Computed values

AlMn$_2$Y$_2$Sb in #38 by MACE-MPA-0 (machine-learned potential) => B$_0$ 53 GPa